Calculated properties

α-cristobalite SiO₂(101) with a single-silanol density of 4.9 nm⁻², band of the bend of OH bonded to Si (mixed with the Si-O stretch of OH bonded to Si; motion of the slab's own bonds; the highest in wavenumber of 3 such; one mode per cell) at the reacting site after the step Hf-O-H* + ZrCl4 → Hf-O-ZrCl3* + HCl (earlier: HfCl4 binds at O-H and loses Cl as HCl, then H2O replaces the grafted group's Cl with OH, releasing HCl (three times)), slab model with a cell area of 1.6 nm² by r²SCAN+rVV10 (remark: the product may have lower forms) → weight of the assigned motion in the band 39 %
AlN(0001) with a full mixed monolayer on the first-layer Al atoms (75% OH, 25% H₂O), band of the torsion of OH2 bonded to Al (mixed with the Al-O stretch of OH bonded to Al; bend of OH bonded to Al; one mode per cell), slab model with a cell area of 1.0 nm² by r²SCAN+rVV10 (remark: the slab has an unscreened polarization field; noisy force constants) → weight of the assigned motion in the band 39 %
otherwise hydrogen-saturated 2×1 silicon (001) surface, band of the wag of SiH2 bonded to two Si (mixed with the bend of SiH bonded to Cl and two Si; one mode per cell) at the reacting site before the step Cl* + H* → HCl(g) (with one atom from each of two neighbouring top atoms that aren't dimerised (SiH-Cl and SiH-H); each site atom also has an outer H), slab model with a cell area of 2.4 nm² by r²SCAN+rVV10 → weight of the assigned motion in the band 64 %
hydroxylated monoclinic HfO2(-111), with 2.3 terminal OH and 2.3 bridging OH per nm², band of the twist of CH2 bonded to C and S (mixed with the rock of CH3 bonded to C; wag of CH2 bonded to C and S; one mode per cell) at the reacting site after the step OH* + EtSH → SEt* + H2O, 1.3 nm² cell by r²SCAN+rVV10 (remark: the product may have lower forms) → weight of the assigned motion in the band 34 %
hydroxylated α-Al2O3(0001), with 15.3 bridging OH per nm², band of the bend of OH bonded to two Al (mixed with the Al-O stretch of OH bonded to two Al; the 4th highest in wavenumber of 4 such; one mode per cell) at the reacting site after the step O-H* + O-MoF5* → (O)2MoF4* + HF (earlier: MoF6 binds at O-H and loses F as HF), 1.4 nm² cell by r²SCAN+rVV10 (remark: the product may have lower forms; less sure, as it couples to atoms that were held) → weight of the assigned motion in the band 45 %
H:Si₀.₅Ge₀.₅(100)-2×1 with both atoms of every dimer singly H-terminated, band of the bend of GeH bonded to three Si (mixed with the bend of GeH bonded to Ge and two Si; 2 modes per cell) at the reacting site before the step Si-H* + MoO2Cl2 → Si-MoO2Cl* + HCl, slab model with a cell area of 1.2 nm² by r²SCAN+rVV10 (remark: one random arrangement of the alloy) → weight of the assigned motion in the band 73 %
bare Ru(0001), band of the rock of CH3 bonded to N (the 2nd highest in wavenumber of 3 such; one mode per cell) at the reacting site before the step NMe2* + H* → HNMe2 (earlier: HNMe2 dissociates at a bond to H), 1.0 nm² cell by r²SCAN+rVV10 → weight of the assigned motion in the band 75 %
β-Si₃N₄(0001) (NH₂: 6.0 nm⁻², NH: 6.0 nm⁻²), band of the twist of NH2 bonded to Hf and Si (mixed with the rock of NH2 bonded to Hf and Si; the lower in wavenumber of 2 such; one mode per cell) at the reacting site after the step N-HfCl3* + NH3 → N-HfCl2(NH2)* + HCl (earlier: HfCl4 binds at N-H and loses Cl as HCl), slab model with a cell area of 1.5 nm² by r²SCAN+rVV10 (remark: the product may have lower forms) → weight of the assigned motion in the band 74 %